Calculated properties

r²SCAN with half a core hole predicts that an O atom (of a hydroxyl; neighbours In at 2.06 Å (which has 4 O), In at 2.30 Å (5 O); H at 0.968 Å; 0.97 Å from the defect) at interstitial H (charge +1; as a hydroxyl; nearest metals In at 2.6 Å, In at 2.6 Å, Zn at 3.7 Å, Zn at 3.7 Å and Zn at 3.8 Å) in amorphous InGaZnO4 of low density (4.75 g/cm³) (1 eV broadening, energy scale calibrated to ZnO's measured peak) (remark: not checked against measurements; a learned potential made the glass) has a peak cross-section of the O K-edge absorption (1st of 5 peaks) of 1.08 Mb, a peak cross-section of the O K-edge absorption (2nd of 5 peaks) of 0.87 Mb, a peak cross-section of the O K-edge absorption (3rd of 5 peaks) of 0.96 Mb, a peak cross-section of the O K-edge absorption (4th of 5 peaks) of 0.62 Mb and a peak cross-section of the O K-edge absorption (5th of 5 peaks) of 0.66 Mb.